Simulation summary

triclinic Li₃MgNi₃O₈ [P1] was studied in r2SCAN+U, where its E_form equals -1.55 eV/atom.
orthorhombic RbAgZnSe₂ [Cmme] was studied in r2SCAN+rVV10, where its electron effective mass equals 0.28 m0.
monoclinic Cu₂Ge₃Te₄ [C2/m] was studied in r2SCAN+rVV10, where its density of states effective mass for electrons equals 0.55 m0, its effective density of states in the conduction band at 300 K equals 1e+19 per cm³, its spacing of the two lowest CBs equals 0.46 eV, its mh equals 0.21 m0, its valence band DOS mass equals 0.44 m0 and its effective density of states at the valence band edge at 300 K equals 7.4e+18 per cm³.
Li3FeO4 [P2/c] was studied in r2SCAN+U, where its hole effective mass along the b axis equals 1.7 m0, its effective hole mass mh parallel to [101] equals 1.9 m0 and its hole mass along an axis tilted 2° from [101̄] equals 24 m0.
Within r²SCAN, orthorhombic PrRe₄Si₂ [Cmmm] is found to have a N(EF) with SOC of 0.58 per eV per atom.
Sc4GaSnN [Cmcm] was studied in r²SCAN, where its computed bandgap equals 0.00 eV.
monoclinic Gd(SO₃)F [P2₁/m] was studied in r²SCAN, where its density of states effective mass for electrons equals 32 m0, its effective density of states in the conduction band at 300 K equals 4.6e+21 per cm³, its E(next same-spin CB) − E(lowest CB) equals 0.00 eV, its energy offset to the CBM of the other spin channel equals 1.23 eV, its mh equals 3.0 m0 and its valence band DOS mass equals 5.8 m0.
monoclinic Fe₂PSe₃ [Pm] was studied in r²SCAN, where its magnetic moment equals 0.00 μB/atom.